Computed values

Calculations on an O atom (in ClMoO2; bonded to Mo; accepting an H bond from N; one of 2 alike) of the adsorbed product of the step N-H* + MoO2Cl2 → N-MoO2Cl* + HCl on (101̄0) surface of AlN with one NH₂ group bound to each outermost aluminum atom and one hydrogen atom to each outermost nitrogen atom (coverage 1.08 per nm²) with HSE06 ΔSCF on r²SCAN+rVV10 geometries (remark: not checked against measurements; the product may have lower forms) yield an EB(O 1s) − EB(O 1s, O bonded to Mo in MoO₂Cl₂ gas) of -4.12 eV.
Calculations on SiH₂I₂ adsorbed on the (110) facet of Mo₃Si with Si as the terminating layer with rev-vdW-DF2 (remark: this method missed its lab check on binding energies; some starts fell apart, so it may be short-lived) yield a free energy of adsorption with harmonic vibrational contributions at 200 °C and 10 Pa of -0.54 eV, a free energy of adsorption with harmonic vibrational contributions at 300 °C and 10 Pa of -0.27 eV and a free energy of adsorption with harmonic vibrational contributions at 400 °C and 10 Pa of 0.00 eV.
With harmonic transition-state theory on rev-vdW-DF2, we obtain for *COOH → *CO₂ + *H over Rh(111) (remark: this method missed its lab check on barriers) a log10 kf(200 °C) in s⁻¹ of 4.9, a log10 kf(300 °C) in s⁻¹ of 6.4, a log10 kf(400 °C) in s⁻¹ of 7.4 and a log10(k_rev/s⁻¹) at 300 °C, per site at unit coverages of 4.2.
With r²SCAN-D4//PBE0-D3(BJ), we obtain for the gas-phase reaction Te(NEtMe)2 → TeH(NEtMe) + MeN=CHMe (remark: not checked against measurements) a reaction enthalpy at 298 K of 49.4 kJ/mol.
With transition-state theory on optB88-vdW//r²SCAN+rVV10, we obtain for the reaction Hf(NMe2)4 → C8H23HfN4* + H* (by C-H scission; Hf(NMe2)4 = tetrakis(dimethylamido)hafnium) at a full inhibitor layer of 1,3-dimethylimidazol-2-ylidene (bound by IMe → C5H7N2* + ½ H2; 3.8 per nm²), less one molecule per cell, on clean Ru(0001) surface (1.57 nm² cell, gas at 10 Pa) (remark: not checked against measurements; assumes that the H is carried off; with estimated vibrations) a log10 of the site-normalized net reaction rate in s⁻¹ at 150 °C, with competing channels neglected of -8.3, a log10 of the site-normalized net reaction rate in s⁻¹ at 250 °C, with competing channels neglected of -8.0 and a log10 of the site-normalized net reaction rate in s⁻¹ at 350 °C, with competing channels neglected of -7.8.
Calculations on an N atom (bonded to 4 Ga at 1.94 to 1.96 Å; 6.2 Å into the GaN from the interface) in a stack of SiO₂-covered GaN(11̄00) with r²SCAN ΔSCF on HSE06 geometries (remark: atoms' shifts narrowly missed their lab check; one small model of the interface) yield a N 1s chemical shift from the average binding energy in the bulk-like region of the GaN of 0.00 eV.
Calculations on Cl at the Σ3 (111)[1-10] symmetric tilt grain boundary (coherent twin) in fcc Cu (substituting for Cu, 6.02 solute atoms per nm²) with r²SCAN + Landauer transport (remark: this method missed its lab check on pure metals' clean boundaries; the solute hardly binds there; the solute's site lies off the boundary plane; the solute changed the boundary's structure; the solute may have parted the grains; may not be converged) yield an excess specific resistance relative to the clean boundary of 6.21 fΩ m², an ASR (area-specific resistance) of 6.24 fΩ m², a mean electron reflection probability of 87.4 % and an areal Landauer conductance of 0.1402 ×10¹⁵ S/m².
Calculations on an H atom (neighbours Zn at 1.63 Å (which has 3 O), Ga at 1.64 Å (3 O); nearest O at 2.54 and 2.66 Å) at an O vacancy holding two H (charge +2; as one H on metal and a hydroxyl; the missing O was bonded to 2 Ga and 1 Zn; nearest metals Ga at 1.7 Å, Ga at 2.1 Å, Zn at 2.2 Å, Zn at 3.3 Å and Zn at 3.5 Å) in amorphous GaZnO_x (Ga/Zn = 1/1) with r2SCAN meta-GGA (remark: such values missed their lab check, which had only other elements; a learned potential made the glass) yield a ²H quadrupole coupling C_Q (eQV_zz/h) of 0.111 MHz and an asymmetry parameter η of the electric field gradient tensor of 0.03.
With LAK on r²SCAN geometries, we obtain for a Ga atom (bonded to 4 O; 3.30 Å from the defect) at an O vacancy holding one H (charge +1; as H on metal; the missing O was bonded to 4 Ga; nearest metals Ga at 1.8 Å, Ga at 2.0 Å, Ga at 2.2 Å, Ga at 2.2 Å and Ga at 3.3 Å) in amorphous In-Ga oxide (In:Ga = 1:2) (remark: such values missed their lab check; a learned potential made the glass) a ⁷¹Ga quadrupole coupling C_Q (eQV_zz/h) of -20.1 MHz.
Calculations on a Si atom (in SiH2; bonded to 2 H, and to N of the surface) of the adsorbed product of the step N-SiH3* + H → N-SiH2* + H2 (earlier: SiH3(NiPr2) binds at N-H and loses NiPr2 as HNiPr2) on β-Si3N4(0001) with 6.0 NH2 and 6.0 NH per nm² (coverage 0.67 per nm²) with HSE06 ΔSCF on r²SCAN+rVV10 geometries (remark: its lab check passed, but had no case like this; the product may have lower forms; less sure, as electrons probably drifted into a level that the hole pulls down) yield a binding energy Eb of the silicon 2p3/2 level with respect to the vacuum level of the surface without adsorbates (calibrated to one measured line) of 104.88 eV and a Si 2p3/2 core-level shift with respect to the substrate line of 0.20 eV.
With r²SCAN+rVV10, we obtain for Hf₀.₅Zr₀.₅O₂ with the monoclinic P21/c structure, Al acceptors on 6.25% of the cation sublattice, O-site vacancies (1.56%) providing charge compensation (clamped to the polar phase's (001) plane at +2% biaxial strain, in its own lowest orientation, one quasi-random Hf15Zr15Al2O63 cell) a V/N_cation of 34.55 Å³ and an average in-plane normal stress, (σ1 + σ2)/2, tension positive of 0.5 GPa.
Calculations on the reaction Sn(acac)2* + Hacac(g) → Sn(acac)3* + H* (on O) at a top Sn atom (originally bonded to 5 O) on clean rutile SnO₂(110) surface (1.29 nm² cell) with HSE06-D3(BJ)//r²SCAN+rVV10 (remark: not checked against measurements; a state may be metastable; crowded by its periodic images; sensitive to the slab's thickness) yield a ΔE of ligand uptake of -0.55 eV.